Calculated properties

* In3Sr5 [Fmmm], Sn incorporated on the In sublattice (site 1 of 3), 1 in 12: r2SCAN substitution energy -0.8 eV
* Mg2RhSn [P6_3/mmc], Au incorporated on the Rh sublattice, 1 in 8: MACE-MPA-0 (machine-learned potential) substitution energy 0.5 eV
* InGaSTe [P-6m2], Bi substituting for Te, 1 in 8: r2SCAN+D3(BJ) substitution energy 1.2 eV
* Al3InMg2O8 [C2/m], Si incorporated on the Al sublattice (4-fold site), 1 in 6: PBEsol substitution energy 2.9 eV